First-principles data

[PBEsol] Mn3Co4 [I4/mmm]: mean atomic volume = 11.0 Å³/atom
[PBEsol] tetragonal SnSeS [#127]: mean atomic volume = 23.3 Å³/atom
[r²SCAN] triclinic Cs₄Tl₄Te₄SeS [#2], -2.25% biaxial strain in the (001) plane: mean atomic volume = 42.3 Å³/atom
[vdW-DF2] trigonal Mo₂VSe₂Te₄ [#156], +2% biaxial strain in the (0001) plane: mean atomic volume = 28.6 Å³/atom
[r²SCAN] tetragonal tantalum tungsten germanide Ta₂WGe₂ [#127], +3% biaxial strain in the (001) plane: mean atomic volume = 16.5 Å³/atom
[PBEsol] rhombohedral Ru₃Ir₂Co₂ intermetallic [#166]: mean atomic volume = 12.9 Å³/atom
[PBEsol] monoclinic sodium copper indium selenide NaCuIn₂Se₄ [#5]: mean atomic volume = 26.9 Å³/atom
[PBEsol] tetragonal MnCoNi₂Al₄ intermetallic [#123]: mean atomic volume = 11.7 Å³/atom